Simulation summary

rev-vdW-DF2 run on reaction Ti(CH3NCH2)(N(CH3)2)3* → Ti(N(CH3)2)3* + CH3NCH2* on Si/Ti-terminated Ti5Si3(0001) (remark: this method missed its lab check; the program warned about an electronic state; no saddle, as the path falls straight to the products) finished: barrier along the proposed path, relative to the adsorbed reactant = 0.04 eV
optB88-vdW//rev-vdW-DF2 run on reaction AlCpI2* → AlCpI* + I* on Al/Ir-terminated IrAl(110) (remark: the same calculation in rev-vdW-DF2 missed its lab check; an adsorbate's ring lies on the surface, and has nearly left its metal; no saddle was found on the path) finished: barrier along the proposed path, relative to the adsorbed reactant = 0.29 eV
r²SCAN+rVV10//rev-vdW-DF2 run on splitting of surface-bound HfNBr3 into surface-bound HfBr3 and one nitrogen adatom on the hafnium/nitrogen-terminated (100) face of HfN (remark: the same calculation in rev-vdW-DF2 missed its lab check; no saddle, and the path may rise further) finished: barrier along the proposed path, relative to the adsorbed reactant = 3.09 eV